{"formula": "In-Ga-Zn oxide (amorphous, 1:2:1 metal atomic ratio)", "case": "O atom (bonded to 2 In, 1 Ga and 1 Zn at 2.12 to 2.22 Å), defect-free, quenched sample 6", "xc": "r²SCAN with semicore states", "remark": "such values missed their lab check; a learned potential made the glass", "electric quadrupole coupling constant C_Q of the O-17 nucleus [MHz]": 4.36}